{"compound": "C11H8AgN5O3", "space_group": "P-1", "method": "HSE06", "calculated band-gap energy [eV]": 3.41}
{"compound": "Mg2SnGeP4", "space_group": "I-4", "method": "HSE06", "calculated band-gap energy [eV]": 2.27}
{"compound": "Ti4Fe3Ru", "space_group": "P4/mmm", "method": "r2SCAN", "calculated band-gap energy [eV]": 0.00}
{"compound": "La8MgHf4O20", "space_group": "Pm", "method": "HSE06", "calculated band-gap energy [eV]": 1.51}
{"compound": "LuAsSe", "space_group": "Pnma", "method": "HSE06", "calculated band-gap energy [eV]": 0.00}
{"compound": "TlH2Cl3", "space_group": "C2/c", "method": "HSE06", "calculated band-gap energy [eV]": 5.41}
{"compound": "MgFeV(P2O7)2", "space_group": "P1", "method": "HSE06", "calculated band-gap energy [eV]": 2.35}
{"compound": "Cs2Pt3Se4", "space_group": "Fmmm", "method": "HSE06", "calculated band-gap energy [eV]": 2.16}
{"compound": "Fe3Al5O12", "space_group": "C2/m", "method": "r2SCAN+U", "calculated band-gap energy [eV]": 2.49}
{"compound": "BaSrMg2F8", "space_group": "I-4", "method": "HSE06", "calculated band-gap energy [eV]": 8.90}
{"compound": "Pd9SnBi2", "space_group": "P4/mmm", "method": "r2SCAN", "calculated band-gap energy [eV]": 0.00}
{"compound": "TiRh6Zn5", "space_group": "Cmmm", "method": "r2SCAN", "calculated band-gap energy [eV]": 0.00}
{"compound": "Ag2PbCdCl6", "space_group": "R-3", "method": "HSE06", "calculated band-gap energy [eV]": 4.04}
{"compound": "Cs4Rb3NaBr8", "space_group": "R-3m", "method": "HSE06", "calculated band-gap energy [eV]": 5.37}
{"compound": "YZr2Ir2In3", "space_group": "Amm2", "method": "r2SCAN", "calculated band-gap energy [eV]": 0.00}
{"compound": "BaHf(PO4)2", "space_group": "P-3", "method": "HSE06", "calculated band-gap energy [eV]": 6.94}